Computed values

one CO<sub>2</sub> molecule on freestanding h-BN monolayer with a 13-atom hole formed by removing the three rings about one B, its 9 dangling-bond rim atoms each capped by one H, physically adsorbed; r2SCAN+rVV10; shortest distance from the molecule's C to the sheet's H 2.83 Å; shortest distance from the molecule's C to the sheet's B 3.39 Å; longest C-O bond length in the molecule 1.173 Å; largest displacement of an atom of the sheet 0.78 Å; net spin moment 0.00 μB